## interstitial H in amorphous InGaZnO₄ (cooling rate of 270 × 10¹² K/s), simulation cell of 168 atoms, sample ID 7
HISS results
remark: a learned potential made the glass; the activation energy is too high, to judge by measurements
macroscopic migration barrier, highest saddle on the easiest long-range path minus deepest-site energy, q = +1: 1.55 eV

## an O vacancy in amorphous In-Ga-Zn oxide (In:Ga:Zn = 1:1:4), 156-atom sample no. 3
HSE06 results
remark: a learned potential made the glass; not checked against measurements; the highest saddle's energy is only estimated
macroscopic migration barrier, highest saddle on the easiest long-range path minus deepest-site energy, q = +2: 1.48 eV

## V_O in a-In₂O₃, mean over samples
r2SCAN results
remark: a learned potential made the glass; not checked against measurements
macroscopic migration barrier, highest saddle on the easiest long-range path minus deepest-site energy, q = +2: 1.10 eV

## O-vacancy defect in a-In-Ga-Zn-O of metal composition In:Ga:Zn = 4:1:1 (atomic), mean over samples
HISS results
remark: a learned potential made the glass; not checked against measurements
macroscopic migration barrier, highest saddle on the easiest long-range path minus deepest-site energy, q = +2: 1.64 eV

## missing oxygen atom in amorphous In-Zn oxide with an In-to-Zn atomic ratio of 2:1, simulation cell of 168 atoms, sample ID 1
r2SCAN results
remark: a learned potential made the glass; not checked against measurements
macroscopic migration barrier, highest saddle on the easiest long-range path minus deepest-site energy, q = +2: 0.85 eV

## an O vacancy in amorphous In-Zn oxide (In:Zn = 5:1), 174-atom sample no. 6
HSE06 (relaxed in HSE06) results
remark: a learned potential made the glass; not checked against measurements
macroscopic migration barrier, highest saddle on the easiest long-range path minus deepest-site energy, q = +2: 1.26 eV

## missing oxygen atom in amorphous In-Ga oxide with an In-to-Ga atomic ratio of 2:1, simulation cell of 180 atoms, sample ID 7
HISS results
remark: a learned potential made the glass; not checked against measurements; corrected for the glass's own relaxation
macroscopic migration barrier, highest saddle on the easiest long-range path minus deepest-site energy, q = +2: 1.80 eV

## O-vacancy defect in a-In-Ga-Zn-O of metal composition In:Ga:Zn = 2:1:1 (atomic), simulation cell of 171 atoms, sample ID 2
HSE06 results
remark: a learned potential made the glass; not checked against measurements; corrected for the glass's own relaxation
macroscopic migration barrier, highest saddle on the easiest long-range path minus deepest-site energy, q = +2: 1.06 eV